First-principles data

Q: What does r2SCAN+U give for rhombohedral Cs2F12NpV3 (R-3m, no. 166)?
A: The site-projected magnetic moment of Np is 3.50 μB and the site-projected magnetic moment of V is 2.02 μB.

Task: estimate the r²SCAN result for cubic Co4YZr (F-43m, no. 216).
Answer: site-projected magnetic moment of Y -0.27 μB, site-projected magnetic moment of Zr -0.51 μB and site-projected magnetic moment of Co 1.36 μB

Q: What does r2SCAN+rVV10 give for cubic Br6GdLiRb2 (Fm-3m, no. 225)?
A: The site-projected magnetic moment of Gd is 6.96 μB.

Task: estimate the r²SCAN result for tetragonal B2Co5GaNb2 (P4/mbm, no. 127).
Answer: site-projected magnetic moment of Nb 0.12 μB and site-projected magnetic moment of B -0.04 μB

Q: What does r2SCAN+rVV10 give for triclinic C18H28CoN14O2S2 (P-1, no. 2)?
A: The site-projected magnetic moment of Co is 2.55 μB.

Task: estimate the r2SCAN+U result for orthorhombic Ni4O6Zn (Cmcm, no. 63).
Answer: site-projected magnetic moment of Zn -0.04 μB

Q: What does r2SCAN+U give for Rb2NaVF6 (R-3m)?
A: The site-projected magnetic moment of V is 1.54 μB.

Q: What does r2SCAN+rVV10 give for monoclinic Br8CsH2Re (C2/m, no. 12)?
A: The site-projected magnetic moment of Re is 1.42 μB.

Task: estimate the r2SCAN+U+rVV10 result for trigonal Cl6CrMgRb (P312, no. 149).
Answer: site-projected magnetic moment of Cr 2.75 μB

Task: estimate the r2SCAN+rVV10 result for C8H20Cl4MoO2 (P21/c).
Answer: site-projected magnetic moment of Mo 1.11 μB

Q: What does r2SCAN+rVV10 give for triclinic AgF12Rh2 (P-1, no. 2)?
A: The site-projected magnetic moment of Ag is 0.52 μB and the site-projected magnetic moment of Rh is 0.98 μB.

Q: What does r2SCAN+U give for tetragonal CdMoO6U (P42nm, no. 102)?
A: The site-projected magnetic moment of U is 0.20 μB and the site-projected magnetic moment of Mo is 1.06 μB.

Task: estimate the r2SCAN+U+rVV10 result for CuMg5Cl12 (C2/m).
Answer: site-projected magnetic moment of Cu 0.62 μB

Task: estimate the r²SCAN result for tetragonal Cu3NiPd12 (P4/mmm, no. 123).
Answer: site-projected magnetic moment of Ni 1.10 μB

Q: What does r²SCAN give for pyrochlore-type O3PbTc?
A: The site-projected magnetic moment of Tc is 1.46 μB and the site-projected magnetic moment of O is 0.08 μB.

Q: What does r2SCAN+U give for tetragonal NiO6PtSb (P42nm, no. 102)?
A: The site-projected magnetic moment of Ni is 1.75 μB and the site-projected magnetic moment of Pt is 0.30 μB.

Q: What does r2SCAN+U+rVV10 give for monoclinic CaCl5CoRb (C2/c, no. 15)?
A: The site-projected magnetic moment of Co is 2.60 μB.

Q: What does r²SCAN give for melilite-type Eu2MgO7Si2?
A: The site-projected magnetic moment of Eu is 6.78 μB.

Q: What does r2SCAN+rVV10 give for monoclinic AgCrRbTe3 (P21/m, no. 11)?
A: The site-projected magnetic moment of Cr is 3.11 μB.

Task: estimate the r²SCAN result for tetragonal BeCoNpP2 (I-4m2, no. 119).
Answer: site-projected magnetic moment of Np 3.48 μB, site-projected magnetic moment of Co -0.13 μB and site-projected magnetic moment of P -0.04 μB

Task: estimate the r²SCAN result for orthorhombic HgLiO8Pu2 (Cmmm, no. 65).
Answer: site-projected magnetic moment of Pu 1.44 μB

Q: What does r2SCAN+rVV10 give for triclinic C13H11CuN3O6 (P-1, no. 2)?
A: The site-projected magnetic moment of Cu is 0.65 μB.

Task: estimate the r²SCAN result for orthorhombic AlIr2NiTi3Zn2 (Amm2, no. 38).
Answer: site-projected magnetic moment of Ni 0.17 μB

Q: What does r2SCAN+U+rVV10 give for trigonal Cl6NiRbY (P312, no. 149)?
A: The site-projected magnetic moment of Ni is 1.69 μB and the site-projected magnetic moment of Cl is 0.04 μB.

Task: estimate the r2SCAN+U result for orthorhombic CeNb2O8V (Cmmm, no. 65).
Answer: site-projected magnetic moment of Ce 0.69 μB, site-projected magnetic moment of Nb 0.10 μB and site-projected magnetic moment of V 1.50 μB

Task: estimate the r²SCAN result for monoclinic Ag2Na2S4U (C2/m, no. 12).
Answer: site-projected magnetic moment of U 1.94 μB

Task: estimate the r²SCAN result for monoclinic CuPd8Pt2 (C2/m, no. 12).
Answer: site-projected magnetic moment of Pt 0.26 μB and site-projected magnetic moment of Cu 0.03 μB

Task: estimate the r²SCAN result for monoclinic FePdPt (C2/c, no. 15).
Answer: site-projected magnetic moment of Fe 3.40 μB, site-projected magnetic moment of Pd 0.28 μB and site-projected magnetic moment of Pt 0.35 μB

Task: estimate the r²SCAN result for Eu(SO4)(OH) (P21/c).
Answer: site-projected magnetic moment of Eu 5.98 μB

Task: estimate the r²SCAN result for Fe2Ni8Rh (C2/m).
Answer: site-projected magnetic moment of Fe 3.15 μB and site-projected magnetic moment of Rh 0.70 μB

Task: estimate the r²SCAN result for monoclinic CuNi3Rh (P21/m, no. 11).
Answer: site-projected magnetic moment of Rh 0.86 μB

Q: What does r²SCAN give for orthorhombic Ac2O6Pu (Pnnm, no. 58)?
A: The site-projected magnetic moment of Pu is 1.97 μB.